DFT results

According to HSE06 on r2SCAN geometries, an O atom (bonded to 1 In and 2 Ga; 1.77 Å from the defect) at interstitial H (charge -1; as a hydroxyl; nearest metals Ga at 2.3 Å, In at 2.4 Å, In at 2.4 Å, Zn at 2.5 Å and Ga at 2.5 Å) in amorphous phase of In-Ga-Zn-O with 2:2:1 cation stoichiometry (remark: such values missed their lab check; a learned potential made the glass; it may ionize in a larger cell; metals trap two of the electrons, and in HSE06 such forms are almost never as stable as charge +1) has a nuclear quadrupole coupling constant C_Q of ¹⁷O of 5.17 MHz.
At the binary-encounter-Bethe (BEB) theory on Hartree-Fock orbitals with an ωB97M-V threshold level, gaseous ZrCpCl2 (name: dichloro(cyclopentadienyl)zirconium) (remark: not checked against measurements; Hartree-Fock's electronic state may differ from DFT's) shows an electron collisional ionisation rate coefficient in a Maxwellian plasma with kT_e = 2 eV of 8.5e-16 m³/s, an electron collisional ionisation rate coefficient in a Maxwellian plasma with kT_e = 3 eV of 5.5e-15 m³/s, an electron collisional ionisation rate coefficient in a Maxwellian plasma with kT_e = 5 eV of 3.1e-14 m³/s and an electron collisional ionisation rate coefficient in a Maxwellian plasma with kT_e = 10 eV of 1.5e-13 m³/s.
At the PBEsol level, the band of the symmetric C-H stretch of CH3 bonded to C (3 modes per cell) at the reacting site before the step O-H* + O-Hf(NEtMe)3* → (O)2Hf(NEtMe)2* + HNEtMe (earlier: Hf(NEtMe)4 binds at O-H and loses NEtMe as HNEtMe) on a-SiO2 with 4.1 surface OH sites per nm² (computational cell 1.5 nm² in area) (remark: not checked against measurements; one small patch, and a learned potential made the glass) shows an infrared intensity per cell for polarization perpendicular to the surface of 17 km/mol.
According to HSE06 on r2SCAN geometries, an O atom (bonded to 2 In and 2 Ga; 3.66 Å from the defect) at an O vacancy (charge +2; the missing O was bonded to 2 In and 1 Zn; nearest metals In at 2.2 Å, In at 2.4 Å, Zn at 2.6 Å, Zn at 3.7 Å and Zn at 3.7 Å) in InGaZnO4 in a low-density amorphous state at 5.53 g/cm³ (remark: such values missed their lab check; a learned potential made the glass) has a nuclear quadrupole coupling constant C_Q of ¹⁷O of 1.66 MHz.